Computed values

CrB-type scandium monosilicide in Cmcm by TASK (remark: not checked against measurements) -> ballistic conductance per unit area across the (001) plane 0.811 ×10¹⁵ S/m², ballistic conductance per unit area across the (100) plane 0.239 ×10¹⁵ S/m², ballistic conductance per unit area across the (010) plane 0.311 ×10¹⁵ S/m², ballistic conductance per unit area across the (110) plane 0.257 ×10¹⁵ S/m², ballistic conductance per unit area across the (101) plane 0.619 ×10¹⁵ S/m², ballistic conductance per unit area across the (011) plane 0.765 ×10¹⁵ S/m²
rhombohedral Zr₃Pd₄ in R3̄, after r2SCAN structural relaxation by PBEsol -> ballistic conductance per unit area across the (0001) plane 0.435 ×10¹⁵ S/m², ballistic conductance per unit area across the (101̄0) plane 0.301 ×10¹⁵ S/m², ballistic conductance per unit area across the (112̄0) plane 0.299 ×10¹⁵ S/m², ballistic conductance per unit area across the (101̄1) plane 0.414 ×10¹⁵ S/m²
SrPt5 in P6/mmm, r2SCAN structure by PBEsol -> ballistic conductance per unit area across the (0001) plane 0.662 ×10¹⁵ S/m², ballistic conductance per unit area across the (101̄0) plane 0.494 ×10¹⁵ S/m², ballistic conductance per unit area across the (112̄0) plane 0.502 ×10¹⁵ S/m², ballistic conductance per unit area across the (101̄1) plane 0.654 ×10¹⁵ S/m²
antiperovskite Y₃InC, after r2SCAN structural relaxation by PBEsol (remark: its Fermi surface is small, so slight doping could change this greatly) -> ballistic conductance per unit area across the (001) plane 0.0271 ×10¹⁵ S/m², ballistic conductance per unit area across the (110) plane 0.0251 ×10¹⁵ S/m², ballistic conductance per unit area across the (111) plane 0.0251 ×10¹⁵ S/m²